According to r²SCAN, Sr<sub>6</sub>CaHfB<sub>6</sub>O<sub>18</sub> (#148) (at 300 kelvin) has a lattice contribution to the thermal conductivity of 1.4 W/m·K, an isotopically pure κ<sub>ph</sub> of 1.4 W/m·K, a κ<sub>L</sub> at 100 nm grain size of 1.2 W/m·K, a phonon thermal diffusivity of 0.62 mm²/s, an isochoric heat capacity Cv of 2.23 MJ/(m³ K) and an anharmonic phonon linewidth as a percentage of phonon frequency (weighted by heat capacity) of 3.8.